First-principles data

PbGa₂ (space group I4/mmm) | PET-OMat-S (machine-learned potential) | volume 24 Å³/atom
GdCoPbSi2 (space group Fmm2) | PBEsol+DMFT (remark: 4f levels left out) | calculated band gap 0.0 eV
BiAsSe (space group Pnma) | PET-OMAD-S (machine-learned potential) | volume 25 Å³/atom
C₂H₁₆B₉N (space group P2₁) | HSE06+D3(BJ) | calculated smallest direct gap 4.534 eV
Ta₂Nb₉ (space group C2/m), +1.5% uniaxial strain parallel to [001] | r2SCAN | longest distance from Nb to its first shell of neighbours 2.925 Å | mean transverse strain -0.617 %
TaPd₂Au (space group I4/mmm) | PBEsol | energy of formation -0.4 eV/atom
Co₅CuTi₆ (space group Cmmm) | SevenNet-0 (machine-learned potential) | energy of formation -0.4 eV/atom
CoPt₂Cu₂ (space group P3̄m1), +1.2% uniaxial strain parallel to [0001] | r2SCAN | calculated band gap 0.0 eV
CaLaScCu6 (space group P6/mmm) | PET-OMat-S (machine-learned potential) | lowest optical phonon at the zone centre (negative if imaginary) -32.70 cm⁻¹
Bi3SbTe6 (space group R-3m), R-3m order with 0% unlike pairs | r2SCAN+rVV10 | volume 35 Å³/atom
Zn₆SSe₄Te (space group P3m1) | MACE-MPA-0 (machine-learned potential) | elastic constant C44 20.35 GPa | Poisson's ratio (Hill average) 0.311 | longitudinal speed of sound in a polycrystal 4.191 km/s | transverse speed of sound in a polycrystal 2.197 km/s | elastic Debye temperature 253.2 K
Ba₅V₅O₁₄ (space group P3̄m1) | r2SCAN | net moment 0.3 μB/atom
HfZr2O (space group C2), at 9 GPa | r2SCAN | lattice constant a 5.495 Å | lattice constant b 9.591 Å | lattice constant c 5.070 Å | density 9.370 g/cm³ | mean distance to the nearest neighbour 2.215 Å | shortest distance from Zr to its first shell of neighbours 2.228 Å
Y₂TiPd₆ (space group P6/mmm), constrained to the Y₂TiCu₆ lattice | PBEsol | net moment 0.1 μB/atom
Cu₂MoCl₆ (space group R3̄), -1.5% equibiaxial strain in (0001) | HSE06+D3(BJ) | largest spin moment on one atom 1.780 μB
molybdenum disilicide (space group Cmcm) | OFR2 (remark: doubtful: it includes the strain energy of another functional's geometry) | energy of formation -0.2 eV/atom; vs experimental value: MoSi2 (I4/mmm): formation enthalpy = -31.48 kcal/mol (298 K)
Ag₅CuO₂Te (space group P4/mmm) | MACE-MPA-0 (machine-learned potential) | energy of formation -0.1 eV/atom
CrPt₁₂Zn₃ (space group P4/mmm), (001) in-plane biaxial strain of -1.5%, no out-of-plane cell relaxation | r2SCAN | net moment 0.2 μB/atom
NaBiPb₂O₆ (space group P4mm) | MACE-MPA-0 (machine-learned potential) | lowest optical phonon at the zone centre (negative if imaginary) -89.07 cm⁻¹
barium sulphide (space group P6₃/mmc) | LDA | shear modulus (Hill average) 24.83 GPa | Young's modulus (Hill average) 63.80 GPa | elastic constant C11 71.65 GPa | elastic constant C12 38.03 GPa | elastic constant C13 29.70 GPa
Fe₃Ni₅ (space group R3̄m) | PBEsol | energy of formation 0.0 eV/atom
La₂Fe₄AsPN₂ (space group Amm2), spin-unpolarized | r2SCAN-L | density of states within about 0.4 eV of the Fermi level 0.771 states/eV per atom
K₂ScTlCl₆ (space group R3), ordering with R3 symmetry, 80% of pairs unlike | HSE06 | calculated band gap 5.0 eV
In4NSb3 (space group I-42m) | PET-OMAD-S (machine-learned potential) | volume 28 Å³/atom
ordered Hf₀.₅Zr₀.₅Fe₂ (space group F4̄3m), +1% uniaxial strain parallel to [001] | r2SCAN+rVV10 | volume 15 Å³/atom
ordered Mo₁.₅W₀.₅TiC₃ (space group P3̄m1) | MS1 (remark: doubtful: it includes the strain energy of another functional's geometry) | energy of formation -0.1 eV/atom
InTlBr₆ (space group R3̄) | HSE06 | calculated band gap 1.4 eV
Fe₇Ni₂ (space group P3̄m1) | r2SCAN | density of states within about 0.2 eV of the Fermi level 0.645 states/eV per atom | spin polarisation near the Fermi level -54.94 % | shear modulus (Hill average) 87.93 GPa | Young's modulus (Hill average) 227.1 GPa | elastic constant C11 327.1 GPa | elastic constant C12 136.4 GPa
Au₃Ag₄Cu₂Sn₃ (space group P3m1) | PET-MAD-S 1.6 (machine-learned potential) | energy of formation 0.1 eV/atom
TiSn2Se6, sheet, +2% biaxial strain in its plane | r2SCAN | ionization energy 6.2 eV
Ta2Mo5 (space group R-3m), +1% biaxial strain in the (10-10) plane | r2SCAN | strain normal to the (10-10) plane -0.913 %
CdAg₅Zn₂ (space group I4/mmm) | r2SCAN | lattice constant a 6.573 Å | lattice constant c 6.265 Å | density 9.601 g/cm³ | mean distance to the nearest neighbour 2.802 Å